Calculated properties

formula	symmetry	case	theory	remark	conduction band minimum below the vacuum level [eV]
Rb2KCoH6(110) slab	Fm-3m	5.9 Å thick	DFT-PBEsol	-	1.31
Hg$_{2}$MgS$_{3}$	No. 36	(100) surface plane, 18.4 Å slab	DFT-HSE06	-	4.46
Br$_{6}$Cs$_{2}$MnSr	No. 164	(10-10) surface plane, 13.3 Å slab	WC	-	2.73
HKSn	No. 11	(010) surface plane, 13.7 Å slab	DFT-PBEsol	-	2.55
Ga$_{3}$NPSb	No. 8	(010) surface plane, 3.7 Å slab	HISS	-	3.36
CdPb$_{3}$SSe$_{3}$	-	two-dimensional crystal	DFT-PBEsol	doubtful	3.57
NaRhS$_{2}$	No. 164	(11-20) surface plane, 7.2 Å slab	DFT-PBEsol	-	4.26
12H-cadmium iodide	No. 164	two-dimensional crystal, 3-layer stack	HSE06+D3	-	3.65
GeSiN2O	Cc	(010) surface, 11.3 Å film	DFT-r2SCAN	-	3.90
TlCu3Se2	C2/m	(110) surface, 11.1 Å film	DFT-r2SCAN	-	3.61
orthorhombic CKNS	-	(010) surface plane, 6.6 Å slab	HSE06@PBE	-	1.41
SSeTeZn$_{3}$	No. 44	(100) surface plane, 4.0 Å slab	DFT (LDA)	-	3.44
CuHf$_{2}$In	No. 139	(100) surface plane, 4.4 Å slab	DFT-r2SCAN	-	4.04
CsLiI2	P4/nmm	(100) surface, 11.0 Å film	r²SCAN+rVV10	-	1.55
BiClF$_{2}$	-	(001) thin film, thickness ≈ 14 Å, indices referred to the ordered cell	DFT-HSE06	-	4.25
H$_{6}$Mg$_{2}$Ru	No. 225	(111) surface plane, 11.4 Å slab	DFT-r2SCAN	-	1.99